First-principles data

Within LAK on r²SCAN geometries, an O atom (bonded to 2 In, 1 Ga and 1 Zn; 2.58 Å from the defect) at an O vacancy holding two H (charge +2; as one H on metal and a hydroxyl; the missing O was bonded to 1 In, 1 Ga and 2 Zn; nearest metals Zn at 1.8 Å, Zn at 2.0 Å, Ga at 2.2 Å, In at 2.9 Å and Zn at 3.3 Å) in a-InGaZnO (In:Ga:Zn = 2:1:2) (remark: such values missed their lab check; a learned potential made the glass) is found to have a NQCC C_Q for ¹⁷O of 2.28 MHz. An O atom (bonded to 4 In; 2.58 Å from the defect) at interstitial H (charge -1; as H on metal; nearest metals In at 1.8 Å, In at 2.2 Å, In at 2.5 Å, In at 3.0 Å and In at 3.1 Å) in a-InGaO (In:Ga = 3:1) was studied in r²SCAN (remark: such values missed their lab check; a learned potential made the glass; usually not the lowest form at this charge), where its NQCC C_Q for ¹⁷O equals 3.08 MHz and its η_Q equals 0.65. Within HSE06 on r²SCAN geometries, an O atom (bonded to 2 In, 1 Ga and 1 Zn at 1.85 to 2.19 Å) in InGaZnO4 with an amorphous structure (defect-free, melt-quenched sample 2) (remark: such values missed their lab check; a learned potential made the glass) is found to have a NQCC C_Q for ¹⁷O of -2.32 MHz. Within r²SCAN, an O atom (bonded to 3 In; 2.79 Å from the defect) at an O vacancy holding one H (charge +1; as H on metal; the missing O was bonded to 3 In; nearest metals In at 2.0 Å, In at 2.5 Å, Zn at 2.8 Å, In at 2.9 Å and In at 3.3 Å) in a-InGaZnO (In:Ga:Zn = 4:2:3) (remark: such values missed their lab check; a learned potential made the glass) is found to have a NQCC C_Q for ¹⁷O of 5.63 MHz and a η_Q of 0.72. An O atom (bonded to 4 In; 2.88 Å from the defect) at interstitial H (charge +1; as a hydroxyl; nearest metals In at 2.6 Å, In at 2.6 Å, In at 2.7 Å, In at 3.1 Å and In at 3.3 Å) in In2O3 with an amorphous structure was studied in LAK on r²SCAN geometries (remark: such values missed their lab check; a learned potential made the glass), where its NQCC C_Q for ¹⁷O equals -1.09 MHz. Within r²SCAN with semicore states, an O atom (bonded to 2 Ga and 1 Zn at 1.85 to 2.00 Å) in a-GaZnO (Ga:Zn = 5:1) (defect-free, melt-quenched sample 1) (remark: such values missed their lab check; a learned potential made the glass) is found to have a NQCC C_Q for ¹⁷O of 5.28 MHz. An O atom (bonded to 3 In and 1 Ga; 3.12 Å from the defect) at an O vacancy (charge 0; the missing O was bonded to 2 In and 1 Ga; nearest metals In at 1.7 Å, In at 1.7 Å, Ga at 2.6 Å, Ga at 3.1 Å and Ga at 3.3 Å) in a-InGaO (In:Ga = 2:1) was studied in HSE06 on r²SCAN geometries (remark: such values missed their lab check; a learned potential made the glass; it may ionize in a larger cell), where its NQCC C_Q for ¹⁷O equals -2.82 MHz. Within HSE06 on r²SCAN geometries, an O atom (bonded to 1 In, 1 Ga and 1 Zn; to 2 In, 1 Ga and 1 Zn without the defect; 2.04 Å from the defect) at an O vacancy (charge +2; the missing O was bonded to 3 In and 1 Ga; nearest metals Ga at 2.1 Å, In at 2.3 Å, In at 2.4 Å, In at 2.8 Å and Zn at 2.9 Å) in a-InGaZnO (In:Ga:Zn = 3:2:1) (remark: such values missed their lab check; a learned potential made the glass; includes a lasting rearrangement of the glass) is found to have a NQCC C_Q for ¹⁷O of 5.05 MHz. Within HSE06 on r²SCAN geometries, an O atom (bonded to 4 Zn; to 1 In and 3 Zn without the defect; 2.85 Å from the defect) at interstitial H (charge -1; as a hydroxyl; nearest metals Zn at 2.4 Å, Zn at 2.6 Å, Zn at 2.7 Å, Zn at 2.7 Å and Zn at 2.9 Å) in a-InZnO (In:Zn = 1:1) (remark: such values missed their lab check; a learned potential made the glass; it may ionize in a larger cell; metals trap two of the electrons, and in HSE06 such forms are almost never as stable as charge +1; includes a lasting rearrangement of the glass) is found to have a NQCC C_Q for ¹⁷O of 1.92 MHz. An O atom (bonded to 4 Zn; 3.90 Å from the defect) at interstitial H (charge +1; as a hydroxyl; nearest metals Ga at 2.4 Å, Zn at 2.5 Å, Zn at 2.5 Å, Zn at 2.6 Å and Zn at 2.8 Å) in amorphous Ga-Zn oxide (Ga:Zn = 1:2) was studied in LAK on r²SCAN geometries (remark: such values missed their lab check; a learned potential made the glass; includes a lasting rearrangement of the glass), where its NQCC C_Q for ¹⁷O equals 3.69 MHz. Within HSE06 on r²SCAN geometries, an O atom (bonded to 1 In, 2 Ga and 1 Zn at 1.94 to 2.28 Å) in a-InGaZnO (In:Ga:Zn = 1:3:2) (defect-free, melt-quenched sample 4) (remark: such values missed their lab check; a learned potential made the glass) is found to have a NQCC C_Q for ¹⁷O of -2.26 MHz. Within HSE06 on r²SCAN geometries, an O atom (bonded to 1 In and 2 Ga; 3.57 Å from the defect) at interstitial H (charge +1; as a hydroxyl; nearest metals In at 2.7 Å, In at 2.7 Å, In at 2.9 Å, Ga at 2.9 Å and In at 3.0 Å) in a-InGaO (In:Ga = 1:1) (remark: such values missed their lab check; a learned potential made the glass) is found to have a NQCC C_Q for ¹⁷O of 5.82 MHz. An O atom (bonded to 3 In and 1 Zn; 2.60 Å from the defect) at an O vacancy holding one H (charge -1; as H on metal; the missing O was bonded to 2 In, 1 Ga and 1 Zn; nearest metals Zn at 1.8 Å, In at 1.8 Å, Zn at 2.5 Å, In at 2.7 Å and In at 3.5 Å) in a-InGaZnO (In:Ga:Zn = 4:1:1) was studied in HSE06 on r²SCAN geometries (remark: such values missed their lab check; a learned potential made the glass; it may ionize in a larger cell; metals trap two of the electrons, and in HSE06 such forms are almost never as stable as charge +1), where its NQCC C_Q for ¹⁷O equals -3.42 MHz. Within HSE06 on r²SCAN geometries, an O atom (bonded to 1 In, 1 Ga and 1 Zn; 2.91 Å from the defect) at an O vacancy holding two H (charge +2; as one H on metal and a hydroxyl; the missing O was bonded to 1 Ga and 3 Zn; nearest metals Zn at 1.8 Å, Zn at 1.9 Å, Zn at 2.1 Å, Ga at 2.4 Å and In at 3.4 Å) in a-InGaZnO (In:Ga:Zn = 1:2:1) (remark: such values missed their lab check; a learned potential made the glass) is found to have a NQCC C_Q for ¹⁷O of 5.16 MHz. An O atom (bonded to 2 In and 2 Ga at 1.86 to 2.20 Å) in a-InGaZnO (In:Ga:Zn = 5:1:3) (defect-free, melt-quenched sample 3) was studied in r²SCAN with semicore states (remark: such values missed their lab check; a learned potential made the glass; the sign means little, as η is near 1), where its NQCC C_Q for ¹⁷O equals 2.42 MHz. Within HSE06 on r²SCAN geometries, an O atom (bonded to 3 Ga at 1.85 to 1.91 Å) in amorphous Ga2O3 (defect-free, quenched sample 3) (remark: such values missed their lab check; a learned potential made the glass) is found to have a NQCC C_Q for ¹⁷O of 5.89 MHz. An O atom (bonded to 4 In at 2.12 to 2.41 Å) in a-InGaZnO (In:Ga:Zn = 3:1:1) (defect-free, melt-quenched sample 2) was studied in LAK on r²SCAN geometries (remark: such values missed their lab check; a learned potential made the glass), where its NQCC C_Q for ¹⁷O equals 2.99 MHz. An O atom (bonded to 1 In and 3 Zn; 2.78 Å from the defect) at an O vacancy (charge +2; the missing O was bonded to 1 In and 3 Zn; nearest metals Zn at 2.1 Å, In at 2.2 Å, Zn at 2.3 Å, Zn at 2.4 Å and In at 3.4 Å) in amorphous In-Zn oxide (In:Zn = 1:3) was studied in HSE06 on r²SCAN geometries (remark: such values missed their lab check; a learned potential made the glass; includes a lasting rearrangement of the glass), where its NQCC C_Q for ¹⁷O equals -2.32 MHz. Within HSE06 on r²SCAN geometries, an O atom (bonded to 3 Ga; 3.26 Å from the defect) at an O vacancy holding one H (charge -1; as H on metal; the missing O was bonded to 3 Ga; nearest metals Ga at 1.5 Å, Ga at 1.6 Å, Ga at 2.1 Å, Ga at 2.7 Å and Ga at 3.4 Å) in amorphous In-Ga-Zn oxide (In:Ga:Zn = 1:4:1) (remark: such values missed their lab check; a learned potential made the glass; metals trap two of the electrons, and in HSE06 such forms are almost never as stable as charge +1) is found to have a NQCC C_Q for ¹⁷O of 5.56 MHz. Within r²SCAN, an O atom (bonded to 3 Ga; 3.43 Å from the defect) at an O vacancy holding one H (charge +1; as H on metal; the missing O was bonded to 2 In, 1 Ga and 1 Zn; nearest metals In at 2.1 Å, Zn at 2.2 Å, In at 2.2 Å, Ga at 2.5 Å and Zn at 3.0 Å) in a-InGaZnO (In:Ga:Zn = 2:1:1) (remark: such values missed their lab check; a learned potential made the glass) is found to have a NQCC C_Q for ¹⁷O of 5.07 MHz and a η_Q of 0.64. An O atom (bonded to 1 Ga and 3 Zn; 3.54 Å from the defect) at an O vacancy holding one H (charge -1; as H on metal; the missing O was bonded to 1 In and 2 Zn; nearest metals Zn at 1.8 Å, In at 2.1 Å, Zn at 2.8 Å, Zn at 2.8 Å and Zn at 3.0 Å) in a-InGaZnO (In:Ga:Zn = 1:3:6) was studied in r²SCAN (remark: such values missed their lab check; a learned potential made the glass; it may ionize in a larger cell; metals trap two of the electrons, and in HSE06 such forms are almost never as stable as charge +1), where its NQCC C_Q for ¹⁷O equals 2.47 MHz and its η_Q equals 0.79. Within r²SCAN, an O atom (bonded to 1 In and 3 Zn; 3.59 Å from the defect) at an O vacancy holding one H (charge +1; as H on metal; the missing O was bonded to 1 In, 1 Ga and 1 Zn; nearest metals Ga at 1.8 Å, In at 2.0 Å, Zn at 2.8 Å, In at 3.4 Å and Zn at 3.7 Å) in a-InGaZnO (In:Ga:Zn = 5:1:6) (remark: such values missed their lab check; a learned potential made the glass; the sign means little, as η is near 1) is found to have a NQCC C_Q for ¹⁷O of -1.57 MHz and a η_Q of 0.95. An O atom (bonded to 2 In and 1 Ga; 2.73 Å from the defect) at interstitial H (charge -1; as H on metal; nearest metals Ga at 1.5 Å, Ga at 2.1 Å, In at 2.8 Å, Ga at 2.8 Å and In at 2.9 Å) in a-InGaO (In:Ga = 1:2) was studied in HSE06 on r²SCAN geometries (remark: such values missed their lab check; a learned potential made the glass; usually not the lowest form at this charge), where its NQCC C_Q for ¹⁷O equals 4.61 MHz. An O atom (bonded to 4 Zn; 3.44 Å from the defect) at interstitial H (charge -1; as H on metal; nearest metals Zn at 1.6 Å, Zn at 1.7 Å, Zn at 2.2 Å, Zn at 2.8 Å and Zn at 3.2 Å) in a-GaZnO (Ga:Zn = 1:5) was studied in r²SCAN (remark: such values missed their lab check; a learned potential made the glass; usually not the lowest form at this charge; includes a lasting rearrangement of the glass), where its NQCC C_Q for ¹⁷O equals 1.77 MHz and its η_Q equals 0.62. Within r²SCAN, an O atom (bonded to 1 Ga and 2 Zn; 3.56 Å from the defect) at an O vacancy holding one H (charge -1; as H on metal; the missing O was bonded to 1 Ga and 2 Zn; nearest metals Ga at 1.9 Å, Zn at 2.0 Å, Zn at 2.5 Å, Zn at 3.5 Å and Zn at 3.6 Å) in a-InGaZnO (In:Ga:Zn = 1:1:4) (remark: such values missed their lab check; a learned potential made the glass; metals trap two of the electrons, and in HSE06 such forms are almost never as stable as charge +1; includes a lasting rearrangement of the glass) is found to have a NQCC C_Q for ¹⁷O of 3.94 MHz and a η_Q of 0.52. An O atom (bonded to 1 In, 1 Ga and 2 Zn; 3.13 Å from the defect) at an O vacancy holding one H (charge +1; as H on metal; the missing O was bonded to 2 In and 2 Zn; nearest metals Zn at 1.9 Å, In at 2.1 Å, In at 2.9 Å, Zn at 3.1 Å and Ga at 3.1 Å) in a-InGaZnO (In:Ga:Zn = 3:1:2) was studied in HSE06 on r²SCAN geometries (remark: such values missed their lab check; a learned potential made the glass; the sign means little, as η is near 1), where its NQCC C_Q for ¹⁷O equals 3.47 MHz. Within r²SCAN with semicore states, an O atom (bonded to 1 Ga and 3 Zn at 1.84 to 2.18 Å) in a-GaZnO (Ga:Zn = 2:1) (defect-free, melt-quenched sample 1) (remark: such values missed their lab check; a learned potential made the glass) is found to have a NQCC C_Q for ¹⁷O of -3.69 MHz. An O atom (bonded to 4 In; 3.07 Å from the defect) at interstitial H (charge -1; as H on metal; nearest metals In at 1.8 Å, In at 2.1 Å, In at 2.9 Å, In at 2.9 Å and In at 3.2 Å) in a-InGaZnO (In:Ga:Zn = 10:1:1) was studied in HSE06 on r²SCAN geometries (remark: such values missed their lab check; a learned potential made the glass; usually not the lowest form at this charge), where its NQCC C_Q for ¹⁷O equals -1.93 MHz. An O atom (bonded to 4 Zn; 3.42 Å from the defect) at an O vacancy holding two H (charge +2; as one H on metal and a hydroxyl; the missing O was bonded to 1 In and 3 Zn; nearest metals Zn at 1.9 Å, Zn at 2.2 Å, In at 2.3 Å, Zn at 2.8 Å and Zn at 3.1 Å) in a-InZnO (In:Zn = 1:5) was studied in HSE06 on r²SCAN geometries (remark: such values missed their lab check; a learned potential made the glass), where its NQCC C_Q for ¹⁷O equals -2.23 MHz.